Computed values

According to PET-OMat-S (machine-learned potential), the (101) facet of FeCo₂Al₃ (P4/mmm) (film 8.0 angstroms in thickness) has a surface energy of 2.45 J/m2.
According to PBEsol, a slab cut parallel to the (001) plane of SrPd₅Bi₂ (with a thickness of about 12 Å, orientation given in the ordered crystal's own axes) has a lattice constant a of 4.150 Å, a lattice constant b of 6.978 Å, a mean distance to the nearest neighbour of 2.742 Å and a height between the outermost atoms of 11.09 Å.
At the r2SCAN level, the (100) surface of YCu2Si2 (I4/mmm) (3.9 Å film) shows a work function of 4.02 eV.
At the r2SCAN level, a neutral vanadium antisite on the bismuth site (site 2 of 2) in Bi₄V₂O₁₁ (P-1) (vs. pure elements, 34 atoms/cell) shows a formation energy of -2.35 eV.
According to PBEsol, CsRbCa2H6 (Fm-3m) has a bulk modulus of 26 GPa.
According to LDA, W substituting for Al (site 2 of 2) in D022 VAl3 (I4/mmm) (16.7% W) has a density of states within about 0.4 eV of the Fermi level of 0.697 states/eV per atom.
According to PBEsol, Ca3Ir2Zn3 (Cmcm) has a lowest optical phonon at the zone centre (negative if imaginary) of 32.10 cm⁻¹.
According to r2SCAN+rVV10, a zinc atom occupying a copper lattice site (Zn_Cu) in V₃Cu₂ (I4/mmm) (site fraction 1/10) has a substitution energy of -0.13 eV.
According to PBEsol, MgZrAuIn (F-43m) has a volume of 19.8 Å³/atom.
According to HSE06, the (10-10) surface of FePt2 (P-62m) (19.1 Å film) has a density of states within about 0.2 eV of the Fermi level of 0.409 states/eV per atom, a spin polarisation near the Fermi level of -46.90 % and a largest spin moment on one atom of 3.696 μB.
According to r2SCAN, the (100) facet of Y₄SiSe₃ (I4/mmm) (film 14.3 angstroms in thickness) has a mean distance to the nearest neighbour of 2.827 Å, a distance between the film's outermost nuclei of 11.92 Å and a shortest distance between two atoms of 2.722 Å.
At the vdW-DF3-opt2 level, a neutral Ga-on-Al antisite (site 1 of 2) in InGa5Al2Sb8 (P1) (32-atom cell, from the pure elements) (remark: doubtful: it includes the strain energy of another functional's geometry) shows a formation energy of 0.10 eV.
At the HSEsol level, the (100) facet of VGeSb (P4/nmm) (film 7.2 angstroms in thickness) (remark: doubtful: it includes the strain energy of another functional's geometry) shows a surface energy of 1.29 J/m2.
According to r2SCAN+D3(BJ), a neutral H interstitial in TiTa3O6 (R-3) (40-atom cell, from the pure elements) has a formation energy of -0.14 eV.
According to PBEsol, a slab cut parallel to the (0001) plane of MoRu₂ (with a thickness of about 13 Å) has a work function of 4.73 eV.
According to HSE06, the (10-10) surface of BaMgCu2 (P63/mmc) (7.8 Å film) has a work function of 2.86 eV.
According to PBEsol, Al₃PAs₂ (P6₃mc) has a formation energy of -0.47 eV/atom.
According to PBEsol, the (101) facet of Sc₅Ag₄Zn (P4/mmm) (film 13.2 angstroms in thickness) has a surface energy of 1.58 J/m2.
At the BEEF-vdW level, Ti₃Pd₄Al (Pmma) shows a density of states within about 0.4 eV of the Fermi level of 1.026 states/eV per atom, a spin polarisation near the Fermi level of 4.96 % and a largest spin moment on one atom of 0.457 μB.
According to r2SCAN, a neutral missing germanium atom (v_Ge) (site 4 of 4) in La₂FeGe₄ (Amm2) (vs. pure elements, 35 atoms/cell) (remark: doubtful) has a formation energy of 1.43 eV.
According to HSE06, a neutral Ti vacancy in Ti3In (Pm-3m) (32-atom cell) has a density of states within about 0.4 eV of the Fermi level of 0.876 states/eV per atom.
At the r2SCAN level, Pd substituting for Cu in Cu2ZnSnSe4 (I-42m) (1 in 8) shows a substitution energy of 0.77 eV.
At the LDA level, an antimony atom occupying an arsenic lattice site (Sb_As) in Cu₃AsSe₄ (P-43m) (site fraction 1/8) shows a density of states within about 0.4 eV of the Fermi level of 0.455 states/eV per atom.
According to HSEsol, the (100) facet of SnPtO₄ (Cmmm) (film 6.5 angstroms in thickness) has an ionization energy of 7.71 eV.
According to HSE06, the (11-20) surface of Ge2Si7C (R3m) (3.7 Å film) (remark: doubtful) has a calculated band gap of 0.50 eV.
At the r2SCAN+SOC level, the (110) surface of CaLaS2 (P4/mmm) (8.6 Å film) (remark: doubtful) shows a work function of 1.92 eV.
According to PBEsol, the (110) facet of LuPo (Fm-3m) (film 13.0 angstroms in thickness) has a work function of 3.51 eV.
According to r2SCAN, the (110) facet of PdNi₂Sn₄ (C2/m) (film 3.9 angstroms in thickness) has a work function of 4.56 eV.
At the r2SCAN level, Na substituting for Mg in MgMoF5 (C2/c) (1 in 4) (remark: not the ground state) shows a net spin moment of the cell of 11 μB and a largest spin moment on one atom of 1.867 μB.
At the HSE06 level, Ag substituting for Au (next to 2 Au, 2 In and 6 Ni) in Ni2Au2In (C2/c) (1 in 12) shows a substitution energy of 0.31 eV.
At the PBEsol level, a gold atom occupying a silver lattice site (Au_Ag) in MgY₂Ag (Fm-3m) (site fraction 1/8) shows a substitution energy of -1.07 eV.
At the HSE06+D3(BJ) level, ScBiSe3 (R3m) shows a calculated widest gap near the Fermi level of 1.464 eV and a calculated gap between filled and empty levels of 1.464 eV.